Boltzmann equation in r2SCAN run on Ce₅Nb₂O₁₂ (C2/m) finished: share of the lattice thermal conductivity that is tunnelling between modes at 300 K by the Boltzmann equation in r2SCAN = 6.64 %, mean width of the phonons, as a share of their frequency, at 300 K by the Boltzmann equation in r2SCAN = 1.96 %
G0W0 with spin-orbit coupling run on Mg₂CdTe₃ (Cc) finished: calculated band gap = 2.97 eV
r2SCAN+rVV10 run on Pt4Si (P4/nmm), (112) surface finished: work function = 5.49 eV
HSE06, of the electrons alone, at long wavelengths run on ordered Mg₀.₂Zn₀.₈Te (P3m1) finished: birefringence = 0.004, refractive index = 2.595
r2SCAN+U, with HSE06's ε∞ run on orthorhombic CrVO₄ (Cmcm) finished: static permittivity = 8.9
HSE run on LuGaO₃ (P6₃cm) finished: calculated least direct gap = 4.60 eV
r²SCAN run on ThCu₂Si₂ (I4/mmm) finished: density = 8.35 g/cm³, energy above competing phases = -77 meV/atom, cohesive energy = 5.21 eV/atom, states at Fermi level = 0.27 per eV per atom
HSE run on Bi₂Si₃O₉ (P6₃/m) finished: electronic permittivity = 3.20, lowest optical vibration at Γ = 63 cm⁻¹, highest vibration at Γ, with the longitudinal shift = 1107 cm⁻¹